First-principles data

Q: What does r²SCAN + transition-state theory with r²SCAN vibrations give for orthorhombic TiSi2 (titanium disilicide) in Cmcm, No. 63 (Ti-rich by 0.2 at.%) (remark: this method missed its lab check on diffusion in compounds; leaves out a mechanism that could be faster; a lower path may exist)?
A: The local Arrhenius slope at 300 °C, as an activation energy, of the net-transport (not tracer) diffusivity of Ti in the b direction is 5.95 eV, the log₁₀(Db / cm² s⁻¹) for net Ti transport at 100 °C (non-tracer) is -76.2, the log₁₀(Db / cm² s⁻¹) for net Ti transport at 300 °C (non-tracer) is -48.3, the log₁₀(Db / cm² s⁻¹) for net Ti transport at 400 °C (non-tracer) is -40.5, the pre-exponential factor of the net-transport (non-tracer) diffusion coefficient of Ti along the b axis is 10000 cm²/s and the activation volume for net-transport (non-tracer) diffusion of Ti along the b axis is 2.16 atomic volumes.

Q: What does PBEsol + transition-state theory with r²SCAN vibrations give for Ti5Si3 in P63/mcm (0.2 at.% excess Ti) (remark: the same calculation in r2SCAN missed its lab check on diffusion in compounds; a lower path may exist)?
A: The activation energy for net-transport (non-tracer) diffusion of Ti along the c axis at 300 °C is 2.53 eV, the lg D of Ti parallel to c at 100 °C, mass-transport diffusivity rather than tracer diffusivity, D in cm² s⁻¹ is -35.3, the lg D of Ti parallel to c at 300 °C, mass-transport diffusivity rather than tracer diffusivity, D in cm² s⁻¹ is -23.4 and the lg D of Ti parallel to c at 400 °C, mass-transport diffusivity rather than tracer diffusivity, D in cm² s⁻¹ is -20.1.

Task: estimate the PBEsol + transition-state theory with r²SCAN vibrations result for orthorhombic Al2Ti in Cmmm, No. 65 (0.2 atomic percent excess titanium, in the setting with a shorter than b) (remark: the same calculation in r2SCAN missed its lab check on diffusion in compounds; a lower path may exist).
Answer: activation energy for net-transport (not tracer) diffusion of Ti along the a axis at 300 °C 2.47 eV, log10 of the mass-transport (non-tracer) diffusion coefficient of Ti along the a axis in cm²/s at 100 °C -37.8, log10 of the mass-transport (non-tracer) diffusion coefficient of Ti along the a axis in cm²/s at 300 °C -26.1 and log10 of the mass-transport (non-tracer) diffusion coefficient of Ti along the a axis in cm²/s at 400 °C -22.9

Task: estimate the RPBE + transition-state theory with r²SCAN vibrations result for orthorhombic TiSi (titanium monosilicide) in Pnma, No. 62 (Ti-rich by 0.2 at.%) (remark: the same calculation in r2SCAN missed its lab check on diffusion in compounds; leaves out a mechanism that could be faster; a lower path may exist).
Answer: local Arrhenius slope at 300 °C, as an activation energy, of the net-transport (not tracer) diffusivity of Ti in the b direction 1.31 eV, log₁₀(Db / cm² s⁻¹) for net Ti transport at 100 °C (non-tracer) -23.1, log₁₀(Db / cm² s⁻¹) for net Ti transport at 300 °C (non-tracer) -16.8 and log₁₀(Db / cm² s⁻¹) for net Ti transport at 400 °C (non-tracer) -15.1

Q: What does PBEsol + transition-state theory with r²SCAN vibrations give for Al3Ti in I4/mmm (0.2 at.% excess Ti, D022 structure) (remark: the same calculation in r2SCAN missed its lab check on diffusion in compounds)?
A: The activation energy for net-transport (non-tracer) diffusion of Ti in the basal plane at 300 °C is 3.06 eV, the common logarithm of the basal-plane net-transport diffusivity (not the tracer value) of titanium in cm²/s at 100 °C is -44.5, the common logarithm of the basal-plane net-transport diffusivity (not the tracer value) of titanium in cm²/s at 300 °C is -30.1 and the common logarithm of the basal-plane net-transport diffusivity (not the tracer value) of titanium in cm²/s at 400 °C is -26.1.